Relaxed structures from a DFT study of C on Si's site next to vanadium (V, which isn't a vacancy) on Si's site in SiC (P63mc)

They can include metastable forms and reference structures, such as a clean host or a free molecule. Learned potentials proposed many of the starting structures, and made any amorphous part.

A periodic cell (C201Si198V, net moment 1 μB), relaxed in DD-r2SCAN (15.1% exact exchange):
400
Lattice="15.3472 0 0 -7.6736 13.291 0 0 0 20.0951" pbc="T T T"
Si 9.207 0 0
Si 12.278 0 0
Si -1.534 2.658 -0.002
Si 1.534 2.658 -0.002
Si 4.603 2.658 -0.002
Si 7.672 2.657 -0.001
Si 10.743 2.658 0
Si -3.069 5.317 -0.001
Si 0 5.316 0
Si 3.069 5.315 0.001
Si 6.138 5.316 0
Si 9.208 5.317 0
Si -1.535 7.976 -0.001
Si 1.534 7.975 0
Si 4.604 7.974 0.001
Si 7.673 7.976 0
Si -0.001 10.634 0
Si 3.069 10.633 0
Si 6.139 10.633 0
C 0 0 1.883
C 3.069 0 1.884
C 6.138 0 1.884
C 9.207 -0.001 1.886
C 12.278 0 1.885
C -1.534 2.657 1.884
C 1.534 2.657 1.884
C 4.604 2.657 1.885
C 7.672 2.657 1.885
C 10.743 2.658 1.884
C -3.07 5.316 1.884
C 0 5.315 1.886
C 3.069 5.314 1.887
C 6.138 5.315 1.886
C 9.208 5.316 1.884
C -4.605 7.976 1.883
C -1.536 7.975 1.885
C 1.534 7.974 1.885
C 4.604 7.974 1.886
C 7.673 7.975 1.885
C -6.139 10.633 1.882
C -3.071 10.634 1.884
C -0.002 10.634 1.887
C 3.07 10.632 1.884
C 6.14 10.633 1.886
Si 0 1.771 2.514
Si 3.068 1.772 2.512
Si 6.137 1.771 2.516
Si 9.208 1.772 2.513
Si 12.278 1.772 2.513
Si -1.535 4.43 2.513
Si 1.534 4.428 2.516
Si 4.604 4.427 2.516
Si 7.673 4.43 2.512
Si 10.743 4.43 2.513
Si -3.07 7.089 2.512
Si -0.001 7.088 2.514
Si 3.069 7.087 2.514
Si 6.139 7.087 2.514
Si 9.208 7.089 2.512
Si -4.606 9.748 2.512
Si -1.537 9.747 2.515
Si 1.535 9.746 2.512
Si 4.605 9.746 2.514
Si 7.675 9.747 2.515
Si -6.14 12.404 2.511
Si -3.069 12.405 2.513
Si -0.003 12.407 2.517
Si 3.07 12.405 2.513
Si 6.14 12.405 2.515
C 0 1.77 4.407
C 3.068 1.771 4.403
C 6.137 1.771 4.41
C 9.208 1.772 4.403
C 12.278 1.771 4.404
C -1.535 4.429 4.404
C 1.534 4.425 4.41
C 4.604 4.424 4.41
C 7.674 4.43 4.402
C 10.743 4.43 4.403
C -3.07 7.089 4.403
C -0.002 7.087 4.406
C 3.069 7.085 4.405
C 6.139 7.086 4.406
C 9.208 7.088 4.402
C -4.607 9.747 4.403
C -1.539 9.749 4.408
C 1.535 9.745 4.401
C 4.605 9.745 4.404
C 7.676 9.747 4.408
C -6.141 12.403 4.401
C -3.07 12.406 4.406
C -0.005 12.408 4.413
C 3.07 12.404 4.404
C 6.142 12.405 4.408
Si 0.005 0 5.033
Si 3.066 -0.001 5.014
Si 6.132 0.004 5.042
Si 9.21 0 5.025
Si 12.28 -0.001 5.026
Si -1.535 2.657 5.025
Si 1.535 2.651 5.035
Si 4.601 2.65 5.035
Si 7.674 2.659 5.023
Si 10.743 2.658 5.025
Si -3.07 5.316 5.024
Si -0.001 5.314 5.027
Si 3.069 5.313 5.028
Si 6.139 5.313 5.028
Si 9.208 5.316 5.024
Si -4.605 7.975 5.024
Si -1.537 7.975 5.027
Si 1.535 7.973 5.024
Si 4.604 7.972 5.025
Si 7.675 7.974 5.027
Si -6.136 10.636 5.033
Si -3.078 10.635 5.029
Si 0.001 10.631 5.022
Si 3.07 10.631 5.024
Si 6.14 10.632 5.026
C 0.01 0 6.923
C 12.283 -0.001 6.91
C 1.537 2.643 6.927
C 4.597 2.643 6.927
C -1.534 2.656 6.909
C 7.674 2.66 6.905
C 10.744 2.657 6.91
C -3.07 5.316 6.908
C -0.001 5.312 6.912
C 3.069 5.312 6.911
C 6.138 5.308 6.913
C 9.209 5.317 6.907
C -4.606 7.976 6.907
C -1.539 7.977 6.912
C 1.535 7.971 6.908
C 4.605 7.971 6.91
C 7.676 7.974 6.912
C -6.133 10.641 6.924
C -3.086 10.64 6.916
C 0.005 10.628 6.901
C 3.071 10.631 6.908
C 6.14 10.631 6.91
C -4.613 13.288 6.885
C 1.538 13.289 6.908
C 6.125 0.004 6.952
Si 7.686 0.894 7.538
Si 10.749 0.885 7.539
Si 13.821 0.885 7.539
Si 0.003 3.536 7.54
Si 3.066 3.542 7.546
Si 6.134 3.531 7.54
Si 9.209 3.546 7.538
Si 12.279 3.544 7.537
Si -1.536 6.203 7.538
Si 1.535 6.2 7.538
Si 4.604 6.198 7.539
Si 7.674 6.199 7.538
Si 10.743 6.205 7.536
Si -3.078 8.868 7.538
Si 0.001 8.858 7.537
Si 3.071 8.858 7.537
Si 6.139 8.858 7.538
Si 9.212 8.867 7.539
Si -1.535 11.497 7.528
Si 1.536 11.517 7.536
Si 4.606 11.517 7.538
Si 7.672 11.517 7.544
Si 1.56 0.863 7.57
Si 4.548 0.868 7.572
Si -4.61 11.557 7.567
C 7.747 0.92 9.409
C 10.77 0.885 9.429
C 13.848 0.885 9.428
C 0.016 3.517 9.428
C 6.118 3.501 9.429
C 12.284 3.545 9.427
C 3.061 3.551 9.433
C 9.215 3.555 9.428
C -1.535 6.205 9.428
C 1.535 6.198 9.427
C 4.604 6.196 9.428
C 7.672 6.199 9.429
C 10.745 6.21 9.426
C -3.092 8.89 9.426
C 0.007 8.852 9.426
C 3.073 8.856 9.427
C 6.139 8.858 9.428
C 9.221 8.89 9.428
C -1.526 11.441 9.388
C 1.541 11.514 9.426
C 4.608 11.517 9.428
C 7.665 11.515 9.431
C 1.675 0.785 9.497
C 4.325 0.797 9.491
C -4.619 11.717 9.493
V 6.087 0.015 9.979
Si -1.527 2.654 10.049
Si 10.749 2.659 10.048
Si -3.069 5.319 10.048
Si 0.005 5.306 10.047
Si 6.131 5.3 10.049
Si 9.212 5.323 10.05
Si -4.607 7.984 10.049
Si -1.541 7.989 10.046
Si 1.537 7.969 10.049
Si 4.607 7.97 10.049
Si 7.678 7.984 10.048
Si 3.074 10.629 10.048
Si 4.628 13.288 10.049
C 3.027 0.004 10.052
Si 1.561 2.62 10.056
Si 4.557 2.621 10.062
Si 7.681 2.664 10.053
Si 3.067 5.317 10.052
Si 0.009 10.623 10.05
Si 6.138 10.629 10.05
Si -6.131 10.679 10.055
Si -3.093 10.683 10.056
Si -7.636 13.276 10.058
Si 1.558 13.286 10.053
C 3.054 0.002 11.725
C 9.215 0 11.934
C 12.282 -0.001 11.933
C -1.535 2.659 11.932
C 1.531 2.66 11.931
C 4.599 2.664 11.935
C 7.678 2.665 11.934
C 10.745 2.659 11.932
C -3.069 5.319 11.931
C -0.001 5.316 11.93
C 3.068 5.319 11.933
C 6.138 5.313 11.932
C 9.21 5.321 11.933
C -4.605 7.978 11.932
C -1.537 7.98 11.929
C 1.535 7.975 11.932
C 4.604 7.973 11.932
C 7.675 7.976 11.931
C -3.07 10.637 11.928
C 0.002 10.633 11.93
C 3.071 10.632 11.932
C 6.137 10.631 11.933
C 9.205 10.633 11.931
C 7.668 13.289 11.933
C 6.144 0.022 11.959
Si 3.065 1.755 12.51
Si -6.129 12.414 12.512
Si -3.088 12.421 12.495
Si -0.002 1.771 12.557
Si 6.139 1.786 12.561
Si 9.21 1.773 12.561
Si 12.279 1.772 12.56
Si -1.535 4.431 12.559
Si 1.534 4.431 12.559
Si 4.6 4.433 12.561
Si 7.677 4.434 12.562
Si 10.744 4.432 12.561
Si -3.07 7.092 12.559
Si -0.002 7.09 12.557
Si 3.069 7.09 12.562
Si 6.139 7.088 12.558
Si 9.209 7.092 12.561
Si 1.535 9.747 12.561
Si 4.604 9.745 12.561
Si 7.673 9.748 12.559
Si -4.605 9.75 12.556
Si -1.535 9.752 12.556
Si 0 12.407 12.552
Si 3.073 12.404 12.562
Si 6.14 12.402 12.562
C -0.002 1.773 14.445
C 3.068 1.758 14.417
C -1.535 4.431 14.449
C 1.535 4.43 14.448
C 4.602 4.432 14.449
C -3.069 7.091 14.449
C -0.001 7.09 14.448
C 6.139 7.089 14.449
C -4.604 9.748 14.443
C 7.674 9.749 14.448
C -1.536 9.751 14.445
C -6.127 12.414 14.417
C -3.085 12.417 14.41
C 0.001 12.406 14.446
C 6.14 1.784 14.451
C 9.208 1.774 14.451
C 12.278 1.772 14.45
C 7.675 4.434 14.451
C 10.743 4.432 14.451
C 3.069 7.09 14.451
C 9.209 7.091 14.45
C 1.535 9.748 14.45
C 4.604 9.747 14.451
C 3.071 12.405 14.451
C 6.14 12.404 14.45
Si 6.133 0.005 15.049
Si 0.005 0.001 15.058
Si 3.068 0.002 15.058
Si 9.208 0.001 15.069
Si 12.279 0 15.071
Si -1.535 2.659 15.069
Si 1.537 2.654 15.057
Si 4.6 2.657 15.059
Si 7.674 2.662 15.072
Si 10.743 2.659 15.071
Si -3.069 5.318 15.071
Si 0 5.317 15.069
Si 3.068 5.317 15.071
Si 6.138 5.317 15.071
Si 9.209 5.319 15.072
Si -4.604 7.977 15.069
Si -1.535 7.978 15.068
Si 1.534 7.976 15.071
Si 4.604 7.975 15.072
Si 7.674 7.976 15.07
Si -6.136 10.639 15.057
Si -3.073 10.642 15.053
Si -0.001 10.636 15.068
Si 3.07 10.633 15.072
Si 6.139 10.633 15.071
C 0.003 -0.001 16.946
C 3.069 0.001 16.945
C 6.135 0 16.942
C 1.537 2.657 16.945
C 4.6 2.658 16.947
C -6.139 10.637 16.945
C -3.07 10.639 16.943
C 9.208 0.001 16.954
C 12.278 0 16.955
C -1.534 2.659 16.953
C 7.674 2.66 16.955
C 10.743 2.659 16.956
C -3.069 5.318 16.955
C 0 5.318 16.954
C 3.068 5.317 16.955
C 6.138 5.317 16.955
C 9.208 5.318 16.956
C -4.604 7.977 16.953
C -1.535 7.977 16.953
C 1.534 7.976 16.956
C 4.604 7.975 16.956
C 7.673 7.976 16.954
C -0.001 10.634 16.953
C 3.069 10.633 16.956
C 6.139 10.633 16.955
Si 1.536 0.886 17.577
Si 4.603 0.886 17.576
Si 7.671 0.886 17.578
Si 10.743 0.887 17.584
Si 13.814 0.886 17.579
Si 0.002 3.544 17.579
Si 3.068 3.544 17.58
Si 6.136 3.544 17.58
Si 9.208 3.545 17.584
Si 12.278 3.545 17.583
Si -1.535 6.204 17.583
Si 1.534 6.203 17.584
Si 4.603 6.203 17.584
Si 7.673 6.203 17.584
Si 10.743 6.205 17.583
Si -3.069 8.865 17.578
Si 0 8.863 17.583
Si 3.069 8.861 17.584
Si 6.138 8.861 17.584
Si 9.208 8.864 17.579
Si -4.604 11.522 17.576
Si -1.536 11.522 17.577
Si 1.534 11.52 17.583
Si 4.604 11.519 17.584
Si 7.674 11.52 17.579
C 1.535 0.886 19.47
C 4.604 0.886 19.469
C 7.672 0.885 19.471
C 10.743 0.886 19.475
C 13.813 0.886 19.471
C 0.001 3.544 19.471
C 3.069 3.544 19.472
C 6.137 3.544 19.472
C 9.208 3.544 19.475
C 12.278 3.545 19.474
C -1.535 6.204 19.474
C 1.535 6.203 19.475
C 4.603 6.202 19.475
C 7.673 6.203 19.475
C 10.743 6.204 19.474
C -3.07 8.863 19.47
C 0 8.862 19.474
C 3.069 8.861 19.475
C 6.138 8.861 19.475
C 9.208 8.862 19.471
C -4.605 11.52 19.469
C -1.536 11.52 19.47
C 1.534 11.519 19.474
C 4.604 11.519 19.474
C 7.674 11.52 19.471
Si 0 0 20.093
Si 3.069 0 20.092
Si 6.138 0 20.093
Si -4.604 7.977 20.092
Si -6.139 10.634 20.092
Si -3.07 10.635 20.092

A periodic cell (C201Si198V, charge -1, net moment 2 μB), relaxed in DD-r2SCAN (15.1% exact exchange):
400
Lattice="15.3472 0 0 -7.6736 13.291 0 0 0 20.0951" pbc="T T T"
Si 6.138 0 -0.001
Si 9.206 0 0.001
Si 12.278 0 -0.001
Si -1.534 2.658 -0.002
Si 1.534 2.658 -0.001
Si 4.604 2.657 -0.001
Si 7.672 2.657 -0.001
Si 10.743 2.658 0
Si -3.069 5.317 0
Si 0 5.316 0
Si 3.069 5.315 0.001
Si 6.138 5.316 0
Si 9.208 5.317 0
Si -1.535 7.976 0
Si 1.534 7.974 0.001
Si 4.604 7.974 0
Si 7.673 7.975 -0.001
Si -3.07 10.635 -0.001
Si -0.002 10.634 0.002
Si 3.069 10.633 0
Si 6.139 10.634 0
C -0.001 0 1.882
C 3.069 0 1.884
C 6.138 0.001 1.884
C 9.207 -0.001 1.886
C 12.279 0 1.884
C -1.534 2.658 1.884
C 1.534 2.658 1.883
C 4.604 2.657 1.884
C 7.672 2.657 1.885
C 10.743 2.658 1.884
C -3.07 5.317 1.884
C 0 5.316 1.886
C 3.069 5.315 1.886
C 6.138 5.316 1.884
C 9.208 5.317 1.883
C -4.605 7.976 1.883
C -1.535 7.976 1.885
C 1.534 7.974 1.885
C 4.604 7.974 1.885
C 7.673 7.975 1.884
C -6.14 10.633 1.881
C -3.071 10.634 1.884
C -0.002 10.634 1.887
C 3.07 10.632 1.883
C 6.14 10.633 1.885
Si 0.001 1.771 2.515
Si 3.069 1.773 2.514
Si 6.137 1.77 2.52
Si 9.208 1.772 2.514
Si 12.278 1.772 2.514
Si -1.535 4.43 2.514
Si 1.534 4.428 2.518
Si 4.604 4.428 2.517
Si 7.673 4.431 2.513
Si 10.743 4.43 2.514
Si -3.07 7.089 2.514
Si -0.001 7.089 2.516
Si 3.069 7.087 2.515
Si 6.139 7.088 2.515
Si 9.208 7.089 2.513
Si -4.605 9.748 2.513
Si -1.537 9.748 2.518
Si 1.535 9.747 2.513
Si 4.605 9.746 2.514
Si 7.675 9.747 2.516
Si -6.141 12.404 2.511
Si -3.068 12.406 2.517
Si -0.004 12.407 2.521
Si 3.07 12.405 2.513
Si 6.14 12.406 2.515
C 0 1.771 4.406
C 3.068 1.772 4.401
C 6.137 1.77 4.412
C 9.208 1.772 4.402
C 12.278 1.772 4.403
C -1.535 4.43 4.404
C 1.534 4.426 4.41
C 4.604 4.426 4.407
C 7.673 4.432 4.399
C 10.743 4.43 4.403
C -3.07 7.089 4.403
C -0.002 7.088 4.406
C 3.07 7.086 4.403
C 6.139 7.087 4.405
C 9.208 7.089 4.401
C -4.607 9.748 4.402
C -1.539 9.749 4.408
C 1.536 9.746 4.4
C 4.606 9.746 4.403
C 7.676 9.747 4.407
C -6.142 12.403 4.397
C -3.069 12.407 4.407
C -0.006 12.409 4.414
C 3.072 12.404 4.4
C 6.142 12.406 4.406
Si 0.005 0 5.033
Si 9.21 -0.001 5.026
Si 12.279 -0.001 5.027
Si -1.535 2.657 5.027
Si 1.536 2.651 5.037
Si 4.601 2.652 5.038
Si 7.673 2.661 5.025
Si 10.742 2.657 5.027
Si -3.071 5.317 5.026
Si -0.001 5.315 5.029
Si 3.07 5.314 5.029
Si 6.139 5.313 5.029
Si 9.207 5.317 5.025
Si -4.606 7.976 5.025
Si -1.537 7.977 5.03
Si 1.535 7.974 5.026
Si 4.605 7.973 5.026
Si 7.675 7.974 5.028
Si -6.136 10.637 5.034
Si -3.078 10.637 5.034
Si 0.001 10.633 5.026
Si 3.07 10.632 5.025
Si 6.14 10.633 5.027
Si -4.609 13.289 5.015
Si 6.131 0.004 5.06
C 0.009 0.001 6.921
C 12.284 -0.001 6.909
C 1.537 2.645 6.927
C 4.596 2.648 6.921
C -1.534 2.657 6.908
C 7.674 2.666 6.897
C 10.743 2.658 6.91
C -3.07 5.317 6.909
C 0 5.313 6.913
C 3.068 5.315 6.91
C 6.138 5.31 6.912
C 9.209 5.319 6.906
C -4.606 7.976 6.906
C -1.539 7.979 6.914
C 1.536 7.972 6.907
C 4.605 7.972 6.909
C 7.676 7.975 6.911
C -6.133 10.641 6.923
C -3.087 10.64 6.913
C 0.007 10.628 6.898
C 3.072 10.631 6.908
C 6.14 10.632 6.909
C -4.619 13.287 6.876
C 1.543 13.287 6.898
C 6.124 0.005 6.965
Si 10.747 0.884 7.541
Si 13.821 0.885 7.54
Si 0.003 3.536 7.541
Si 3.069 3.544 7.55
Si 6.134 3.527 7.541
Si 9.206 3.547 7.54
Si 12.278 3.544 7.538
Si -1.536 6.204 7.54
Si 1.536 6.201 7.539
Si 4.604 6.198 7.539
Si 7.673 6.2 7.539
Si 10.741 6.206 7.537
Si -3.079 8.871 7.542
Si 0.003 8.861 7.541
Si 3.07 8.859 7.538
Si 6.14 8.86 7.538
Si 9.212 8.869 7.54
Si -1.534 11.493 7.549
Si 1.534 11.52 7.537
Si 4.605 11.518 7.538
Si 7.673 11.518 7.545
Si 1.562 0.863 7.571
Si 4.535 0.873 7.59
Si 7.694 0.899 7.55
Si -4.606 11.561 7.567
C 10.779 0.885 9.429
C 13.847 0.885 9.427
C 7.792 0.955 9.382
C 0.014 3.519 9.428
C 6.117 3.501 9.428
C 12.285 3.546 9.427
C 3.055 3.567 9.434
C 9.22 3.57 9.428
C -1.535 6.204 9.428
C 1.535 6.2 9.428
C 4.604 6.199 9.428
C 7.671 6.201 9.428
C 10.744 6.212 9.427
C 0.015 8.84 9.428
C -3.1 8.878 9.429
C 3.073 8.857 9.428
C 6.139 8.86 9.427
C 9.22 8.891 9.428
C -1.525 11.38 9.382
C 1.54 11.517 9.425
C 4.609 11.517 9.427
C 7.665 11.515 9.431
C 1.662 0.786 9.496
C 4.282 0.84 9.458
C -4.616 11.722 9.489
C 3.026 0.023 10.039
V 6.081 0.009 9.968
Si 9.22 0.01 10.042
Si 12.301 0 10.048
Si -1.528 2.655 10.047
Si 7.69 2.655 10.043
Si 10.746 2.66 10.045
Si -3.069 5.32 10.046
Si 0.006 5.308 10.046
Si 6.131 5.293 10.046
Si 9.213 5.325 10.048
Si -4.608 7.982 10.049
Si -1.541 7.99 10.044
Si 1.538 7.967 10.048
Si 4.607 7.971 10.047
Si 7.678 7.984 10.047
Si 0.001 10.619 10.044
Si 3.069 10.634 10.046
Si 6.138 10.63 10.049
Si -3.082 10.678 10.049
Si 1.562 2.623 10.053
Si 4.544 2.61 10.052
Si 3.065 5.319 10.051
Si -6.125 10.685 10.052
Si -7.639 13.278 10.056
C 3.057 0.006 11.724
C 9.214 0 11.933
C 12.283 -0.001 11.933
C -1.535 2.659 11.931
C 1.532 2.661 11.931
C 4.601 2.661 11.934
C 7.677 2.663 11.933
C 10.744 2.659 11.932
C -3.07 5.319 11.932
C 0 5.316 11.93
C 3.069 5.32 11.934
C 6.138 5.313 11.931
C 9.209 5.321 11.934
C -4.606 7.977 11.933
C -1.537 7.98 11.93
C 1.537 7.974 11.934
C 4.605 7.973 11.932
C 7.675 7.976 11.931
C -3.072 10.636 11.93
C 0.004 10.633 11.932
C 3.071 10.632 11.932
C 6.138 10.631 11.933
C 9.206 10.634 11.93
C 7.668 13.289 11.933
C 6.144 0.006 12.013
Si 3.07 1.753 12.506
Si -6.122 12.418 12.507
Si -3.076 12.427 12.501
Si 0 1.771 12.554
Si 6.14 1.764 12.558
Si 9.206 1.77 12.556
Si 12.277 1.772 12.557
Si -1.535 4.431 12.557
Si 1.536 4.43 12.556
Si 4.602 4.426 12.557
Si 7.675 4.427 12.558
Si 10.742 4.431 12.558
Si -3.07 7.093 12.557
Si -0.001 7.092 12.555
Si 3.069 7.089 12.561
Si 6.14 7.086 12.555
Si 9.209 7.091 12.56
Si 1.532 9.749 12.559
Si 4.603 9.746 12.559
Si 7.674 9.749 12.556
Si -4.602 9.753 12.553
Si -1.535 9.757 12.553
Si -0.009 12.413 12.557
Si 3.069 12.407 12.557
Si 6.14 12.403 12.56
C -0.002 1.773 14.445
C 3.069 1.757 14.418
C 12.278 1.772 14.45
C -1.535 4.431 14.449
C 1.535 4.43 14.448
C 4.602 4.431 14.449
C -3.069 7.09 14.449
C -0.001 7.09 14.448
C 6.139 7.089 14.449
C -4.606 9.745 14.445
C 7.674 9.748 14.448
C -1.536 9.751 14.448
C -6.128 12.413 14.417
C -3.093 12.41 14.424
C 6.14 1.786 14.457
C 9.208 1.772 14.452
C 7.675 4.433 14.451
C 10.743 4.431 14.451
C 3.069 7.089 14.452
C 9.208 7.09 14.451
C 1.536 9.746 14.452
C 4.605 9.746 14.451
C 0.008 12.401 14.459
C 3.072 12.405 14.451
C 6.14 12.404 14.45
Si 6.133 0.002 15.044
Si 0.006 0 15.055
Si 3.069 -0.001 15.06
Si 12.278 0 15.069
Si -1.535 2.659 15.067
Si 1.539 2.652 15.055
Si 4.602 2.654 15.057
Si 7.672 2.66 15.071
Si 10.741 2.657 15.069
Si -3.07 5.318 15.069
Si 0 5.317 15.067
Si 3.07 5.316 15.069
Si 6.138 5.315 15.068
Si 9.208 5.317 15.07
Si -4.604 7.977 15.067
Si -1.535 7.98 15.067
Si 1.534 7.976 15.069
Si 4.605 7.974 15.07
Si 7.674 7.976 15.068
Si -6.135 10.64 15.054
Si -3.075 10.642 15.055
Si 0.001 10.636 15.07
Si 3.069 10.633 15.07
Si 6.139 10.633 15.069
Si 1.534 13.289 15.071
C 0.003 -0.001 16.946
C 3.067 0.002 16.949
C 6.135 -0.001 16.943
C 1.537 2.657 16.946
C 4.599 2.658 16.949
C -6.139 10.637 16.945
C -3.07 10.636 16.947
C 9.21 0.001 16.958
C 12.278 0 16.955
C -1.534 2.659 16.953
C 7.674 2.659 16.957
C 10.743 2.659 16.956
C -3.069 5.317 16.955
C 0 5.317 16.954
C 3.068 5.317 16.955
C 6.138 5.317 16.955
C 9.209 5.317 16.956
C -4.604 7.976 16.953
C -1.535 7.976 16.954
C 1.534 7.975 16.956
C 4.604 7.975 16.956
C 7.673 7.976 16.954
C 0 10.632 16.957
C 3.069 10.633 16.956
C 6.139 10.633 16.954
Si 1.536 0.886 17.578
Si 4.604 0.885 17.576
Si 7.67 0.885 17.578
Si 10.743 0.886 17.584
Si 13.814 0.885 17.578
Si 0.002 3.544 17.578
Si 3.069 3.543 17.58
Si 6.136 3.543 17.579
Si 9.208 3.544 17.584
Si 12.278 3.545 17.582
Si -1.535 6.204 17.582
Si 1.535 6.203 17.583
Si 4.603 6.202 17.583
Si 7.673 6.203 17.582
Si 10.743 6.204 17.582
Si -3.069 8.865 17.579
Si -0.001 8.862 17.584
Si 3.069 8.861 17.583
Si 6.139 8.861 17.583
Si 9.208 8.864 17.577
Si -4.604 11.521 17.577
Si -1.536 11.521 17.577
Si 1.534 11.519 17.584
Si 4.604 11.519 17.583
Si 7.674 11.52 17.578
C 1.534 0.887 19.471
C 4.604 0.886 19.47
C 7.672 0.885 19.472
C 10.743 0.886 19.476
C 13.813 0.886 19.47
C 0.001 3.544 19.471
C 3.069 3.544 19.473
C 6.137 3.544 19.472
C 9.208 3.544 19.475
C 12.278 3.545 19.474
C -1.534 6.203 19.474
C 1.534 6.202 19.474
C 4.603 6.202 19.474
C 7.673 6.203 19.474
C 10.743 6.203 19.473
C -3.069 8.862 19.472
C 0 8.861 19.476
C 3.069 8.86 19.474
C 6.138 8.861 19.474
C 9.208 8.862 19.47
C -4.605 11.519 19.47
C -1.536 11.52 19.472
C 1.534 11.519 19.475
C 4.604 11.519 19.474
C 7.674 11.52 19.47
Si 0 0.001 20.093
Si 3.07 0 20.093
Si -4.604 7.976 20.093
Si -6.139 10.634 20.092
